With r2SCAN+D4, we obtain for Bi2Se3 (C2/m) a ΔE_f of -0.38 eV/atom. Experiment gives Bi2Se3 (R-3m) a formation enthalpy of -33.9 kcal/mol (298 K, vapour pressure).
With r²SCAN, we obtain for Pt2Ge3 (P21/c) (spin-paired calculation) a ΔE_f of -0.41 eV/atom.
Calculations on Ti2B2O7 (C2/m) with r²SCAN yield a ΔE_f of -2.88 eV/atom.
With r²SCAN, we obtain for SnGe2Si (I-42d) a ΔE_f of 0.04 eV/atom.
With HSE06+D3, we obtain for claudetite I (As2O3) a ΔE_f of -1.19 eV/atom. When As2O3 (P21/c) is measured, the formation enthalpy is -313 kcal/mol for As4O6 (monoclinic, 298 K).
With r2SCAN+rVV10, we obtain for In2SnO5 (P-1) a ΔE_f of -1.88 eV/atom.
Calculations on Sc4Ni18Si13 (C2/m) (spin-paired calculation) with r²SCAN yield a ΔE_f of -0.67 eV/atom.
With r²SCAN, we obtain for CoMnTe (F-43m) a ΔE_f of -0.15 eV/atom.
Calculations on Sc2SiTe5 (P1) with r2SCAN+rVV10 yield a ΔE_f of -0.92 eV/atom.
Calculations on NiNb6S8 (P-3) with r2SCAN+rVV10 yield a ΔE_f of -1.03 eV/atom.
Calculations on Li5Ni4N4 (P-6m2) with r²SCAN yield a ΔE_f of -0.21 eV/atom.
With r²SCAN, we obtain for Ta4CuC (Cm) a ΔE_f of -0.30 eV/atom.